First-principles data

Within HSE06, interstitial O near the interfaces of the ZrO<sub>2</sub>/SiO<sub>2</sub>/Si(001) structure (0.2 Å into the amorphous SiO2 from interface 3, the second interface of SiO2 with ZrO2, bonded to 1 O + 2 Zr at charge 0, bonded to 2 Zr at charge -2) (remark: one site in one model; shallow levels aren't counted; the defect moves or rebonds away from this site; its depth differs with its charge) is found to have a stable charge across the gap of Si of -2 e. Within TASK on r2SCAN geometries, In<sub>2</sub>O<sub>3</sub>:Ti (Ia-3, [Ti] = 4.8×10²⁰ cm⁻³, 1.56% of In sites) (dopants: neutral and periodic, site neighbors: 6 O, lattice: undoped r2SCAN, site symmetry: 2, SOC: off) (remark: not checked against measurements; another form is close in energy, and other methods may prefer it) is found to have a shift of the valence band edge on doping (aligned at the host's cores) of -0.019 eV, a spectral weight kept by the valence band edge of 96 %, a share of the valence band edge on Ti of 0.0 %, a shift of the conduction band edge on doping (aligned at the host's cores) of -0.002 eV, a spectral weight kept by the conduction band edge of 99 % and a share of the conduction band edge on Ti of 0.3 %.